First-principles data

Q: What does r2SCAN give for hexagonal Ir3ScB2 [P6/mmm]?
A: The Raman shift Δν̃ of the most intense peak is 689 cm⁻¹.

Task: estimate the r2SCAN result for tetragonal PbBrF [P4/nmm].
Answer: Raman shift Δν̃ of the most intense peak 87 cm⁻¹, area % of the strongest Raman peak 45, Raman efficiency dS/dΩ of the most intense line 280 ×10⁻⁹ per cm per sr, Raman efficiency (total) 620 ×10⁻⁹ per cm per sr and average electronic dielectric constant 4.80

Q: What does r2SCAN give for Mg2ZnMoN4 [I-42m]?
A: The Raman shift Δν̃ of the most intense peak is 866 cm⁻¹, the area % of the strongest Raman peak is 66, the Raman efficiency dS/dΩ of the most intense line is 840 ×10⁻⁹ per cm per sr, the Raman efficiency (total) is 1300 ×10⁻⁹ per cm per sr and the average electronic dielectric constant is 5.65.

Q: What does r2SCAN give for La2Ta2O7F2 [C2/m]?
A: The Raman shift Δν̃ of the most intense peak is 55 cm⁻¹, the area % of the strongest Raman peak is 23, the Raman efficiency dS/dΩ of the most intense line is 180 ×10⁻⁹ per cm per sr, the Raman efficiency (total) is 810 ×10⁻⁹ per cm per sr and the average electronic dielectric constant is 4.07.

Task: estimate the r2SCAN result for rhombohedral Sc2(SeO3)3·3H2O [R3c].
Answer: Raman shift Δν̃ of the most intense peak 863 cm⁻¹, area % of the strongest Raman peak 6, Raman efficiency dS/dΩ of the most intense line 42 ×10⁻⁹ per cm per sr, Raman efficiency (total) 650 ×10⁻⁹ per cm per sr and average electronic dielectric constant 2.98

Task: estimate the r2SCAN result for Pb3Zr2TiO9 [Cm].
Answer: Raman shift Δν̃ of the most intense peak 598 cm⁻¹, area % of the strongest Raman peak 12, Raman efficiency dS/dΩ of the most intense line 210 ×10⁻⁹ per cm per sr, Raman efficiency (total) 1800 ×10⁻⁹ per cm per sr and average electronic dielectric constant 5.65

Q: What does r²SCAN+rVV10 and r²SCAN give for Ga2(SO4)(TeO3)(OH)2 [P21/m]?
A: The Raman shift Δν̃ of the most intense peak is 784 cm⁻¹, the area % of the strongest Raman peak is 16, the Raman efficiency dS/dΩ of the most intense line is 140 ×10⁻⁹ per cm per sr, the Raman efficiency (total) is 870 ×10⁻⁹ per cm per sr and the average electronic dielectric constant is 3.22.

Q: What does r2SCAN give for cubic Mg4P6N12Te [I-43m]?
A: The Raman shift Δν̃ of the most intense peak is 690 cm⁻¹, the area % of the strongest Raman peak is 52, the Raman efficiency dS/dΩ of the most intense line is 54 ×10⁻⁹ per cm per sr, the Raman efficiency (total) is 100 ×10⁻⁹ per cm per sr and the average electronic dielectric constant is 3.88.

Q: What does r2SCAN give for hexagonal Y3NaSiS7 [P6_3]?
A: The Raman shift Δν̃ of the most intense peak is 396 cm⁻¹, the area % of the strongest Raman peak is 27, the Raman efficiency dS/dΩ of the most intense line is 360 ×10⁻⁹ per cm per sr, the Raman efficiency (total) is 1300 ×10⁻⁹ per cm per sr and the average electronic dielectric constant is 6.27.

Q: What does r²SCAN+rVV10 and r²SCAN give for orthorhombic InYS3 [Ama2]?
A: The Raman shift Δν̃ of the most intense peak is 289 cm⁻¹, the area % of the strongest Raman peak is 31, the Raman efficiency dS/dΩ of the most intense line is 1100 ×10⁻⁹ per cm per sr, the Raman efficiency (total) is 3500 ×10⁻⁹ per cm per sr and the average electronic dielectric constant is 5.07.

Task: estimate the r2SCAN result for monoclinic Ta3LiO8 [C2/c].
Answer: Raman shift Δν̃ of the most intense peak 562 cm⁻¹, area % of the strongest Raman peak 25, Raman efficiency dS/dΩ of the most intense line 370 ×10⁻⁹ per cm per sr, Raman efficiency (total) 1500 ×10⁻⁹ per cm per sr and average electronic dielectric constant 4.72

Task: estimate the r2SCAN result for cubic ZnMg3S4 [P-43m].
Answer: Raman shift Δν̃ of the most intense peak 110 cm⁻¹, area % of the strongest Raman peak 56, Raman efficiency dS/dΩ of the most intense line 19 ×10⁻⁹ per cm per sr, Raman efficiency (total) 34 ×10⁻⁹ per cm per sr and average electronic dielectric constant 4.13

Q: What does r²SCAN+rVV10 and r²SCAN give for orthorhombic MoWS4 [Cmm2]?
A: The Raman shift Δν̃ of the most intense peak is 422 cm⁻¹, the area % of the strongest Raman peak is 35, the Raman efficiency dS/dΩ of the most intense line is 1300 ×10⁻⁹ per cm per sr, the Raman efficiency (total) is 3700 ×10⁻⁹ per cm per sr and the average electronic dielectric constant is 10.95.

Task: estimate the r²SCAN+rVV10 and r²SCAN result for monoclinic Ga2Te5 [C2/m].
Answer: Raman shift Δν̃ of the most intense peak 137 cm⁻¹, area % of the strongest Raman peak 36, Raman efficiency dS/dΩ of the most intense line 29000 ×10⁻⁹ per cm per sr, Raman efficiency (total) 80000 ×10⁻⁹ per cm per sr and average electronic dielectric constant 12.25

Task: estimate the r2SCAN result for Ta9O21(PO4) [I-4].
Answer: Raman shift Δν̃ of the most intense peak 665 cm⁻¹, area % of the strongest Raman peak 16, Raman efficiency dS/dΩ of the most intense line 270 ×10⁻⁹ per cm per sr, Raman efficiency (total) 1700 ×10⁻⁹ per cm per sr and average electronic dielectric constant 4.46

Q: What does r2SCAN give for rhombohedral Ag2GeTeO6 [R3]?
A: The Raman shift Δν̃ of the most intense peak is 682 cm⁻¹, the area % of the strongest Raman peak is 67, the Raman efficiency dS/dΩ of the most intense line is 1600 ×10⁻⁹ per cm per sr, the Raman efficiency (total) is 2400 ×10⁻⁹ per cm per sr and the average electronic dielectric constant is 4.38.

Task: estimate the r2SCAN result for tetragonal AgLa5S8 [I-4].
Answer: Raman shift Δν̃ of the most intense peak 241 cm⁻¹, area % of the strongest Raman peak 18, Raman efficiency dS/dΩ of the most intense line 290 ×10⁻⁹ per cm per sr, Raman efficiency (total) 1600 ×10⁻⁹ per cm per sr and average electronic dielectric constant 7.36

Task: estimate the r2SCAN result for TiRhSn [Cm].
Answer: Raman shift Δν̃ of the most intense peak 94 cm⁻¹, area % of the strongest Raman peak 29, Raman efficiency dS/dΩ of the most intense line 14000 ×10⁻⁹ per cm per sr, Raman efficiency (total) 49000 ×10⁻⁹ per cm per sr and average electronic dielectric constant 25.06

Task: estimate the r2SCAN result for rhombohedral SnMgBi2O6 [R3].
Answer: Raman shift Δν̃ of the most intense peak 77 cm⁻¹, area % of the strongest Raman peak 23, Raman efficiency dS/dΩ of the most intense line 580 ×10⁻⁹ per cm per sr, Raman efficiency (total) 2500 ×10⁻⁹ per cm per sr and average electronic dielectric constant 5.12

Task: estimate the r2SCAN result for Cd2BeO3 [Cmc21].
Answer: Raman shift Δν̃ of the most intense peak 543 cm⁻¹, area % of the strongest Raman peak 33, Raman efficiency dS/dΩ of the most intense line 260 ×10⁻⁹ per cm per sr, Raman efficiency (total) 780 ×10⁻⁹ per cm per sr and average electronic dielectric constant 4.53

Task: estimate the r2SCAN result for rhombohedral GaIn3O6 [R-3].
Answer: Raman shift Δν̃ of the most intense peak 317 cm⁻¹, area % of the strongest Raman peak 18, Raman efficiency dS/dΩ of the most intense line 25 ×10⁻⁹ per cm per sr, Raman efficiency (total) 140 ×10⁻⁹ per cm per sr and average electronic dielectric constant 4.23

Q: What does r2SCAN give for SrZnOS [Cmc21]?
A: The Raman shift Δν̃ of the most intense peak is 55 cm⁻¹, the area % of the strongest Raman peak is 19, the Raman efficiency dS/dΩ of the most intense line is 33 ×10⁻⁹ per cm per sr, the Raman efficiency (total) is 170 ×10⁻⁹ per cm per sr and the average electronic dielectric constant is 4.24.

Q: What does r2SCAN give for tetragonal Ca4Al6O16S [I-4]?
A: The Raman shift Δν̃ of the most intense peak is 1005 cm⁻¹, the area % of the strongest Raman peak is 30, the Raman efficiency dS/dΩ of the most intense line is 19 ×10⁻⁹ per cm per sr, the Raman efficiency (total) is 62 ×10⁻⁹ per cm per sr and the average electronic dielectric constant is 2.47.

Task: estimate the r2SCAN result for trigonal SnCs2F6 [P-3m1].
Answer: Raman shift Δν̃ of the most intense peak 556 cm⁻¹, area % of the strongest Raman peak 58, Raman efficiency dS/dΩ of the most intense line 44 ×10⁻⁹ per cm per sr, Raman efficiency (total) 76 ×10⁻⁹ per cm per sr and average electronic dielectric constant 2.20